Task: estimate the rev-vdW-DF2 result for a 2D sheet of ordered ReS₀.₅SeTe₀.₅ [P-1] (1L nanosheet).
Answer: electron effective mass m* 3.76 m_e

Q: What does r2SCAN meta-GGA give for a neutral fluorine vacancy defect (v(F)) (site 1 of 3) in RbBeF₃ [P2₁2₁2₁] (40-atom host supercell)?
A: The net μ_spin per cell is 1 Bohr magnetons and the largest on-site spin moment is 0.051 Bohr magnetons.